First-principles data

We ran ωB97X-D3(BJ) on gaseous Ge(NH2)4⁺ (doublet, cation of: tetraaminogermane) and found that its charge on the Ge atom from Hirshfeld population analysis (HPA) is 0.65 e, its min. Hirshfeld charge, single NH2 ligand is 0.00 e, its highest net Hirshfeld charge of any amide (NH2) ligand is 0.18 e, its Ge Hirshfeld spin population is 0.01, its minimum Hirshfeld fragment spin population ρs among the NH₂ ligands is 0.00 and its maximum Hirshfeld spin population on a single amido ligand is 0.49.
When gaseous Ge(NCO)4⁻ (doublet, anion of: tetrakis(isocyanato)germane) is calculated with ωB97X-D3(BJ), the charge on the Ge atom from Hirshfeld population analysis (HPA) is 0.53 e, the least positive Hirshfeld charge on one isocyanato ligand is -0.43 e, the most positive Hirshfeld charge on one isocyanato ligand is -0.34 e, the Ge Hirshfeld spin population is 0.51, the lowest Hirshfeld spin population on one isocyanato ligand is 0.04 and the highest Hirshfeld spin population on one isocyanato ligand is 0.21.
When gaseous GeH2(PMe3)⁻ (doublet, in loosely held pieces, anion of: dihydrido(trimethylphosphine)germanium) is calculated with ωB97X-D3(BJ) (remark: the ion is at best metastable), the charge on the Ge atom from Hirshfeld population analysis (HPA) is -0.53 e and the Ge Hirshfeld spin population is 0.88.
We ran ωB97X-D3(BJ) on gaseous GeFCl3 (name: trichlorofluorogermane) and found that its charge on the Ge atom from Hirshfeld population analysis (HPA) is 0.49 e, its charge on the F atom from Hirshfeld population analysis (HPA) is -0.21 e and its Hirshfeld atomic charge of each Cl is -0.09 e.